Simulation summary

Calculations on a neutral Be atom on In's site in H-terminated InP(001)-(2×2) (dimers with one H each, 1.39 nm² simulation cell) with rev-vdW-DF2//r2SCAN+rVV10 (remark: r2SCAN+rVV10 missed its lab check; a carrier lies partly on the slab's underside; may include the trapping of the dopant's carrier) yield a segregation energy from the tenth atomic layer to the second atomic layer (negative if favourable) of 0.22 eV, a segregation energy from the tenth atomic layer to the fourth atomic layer (negative if favourable) of -0.38 eV, a segregation energy from the tenth atomic layer to the sixth atomic layer (negative if favourable) of -0.06 eV and a segregation energy from the tenth atomic layer to the eighth atomic layer (negative if favourable) of -0.10 eV.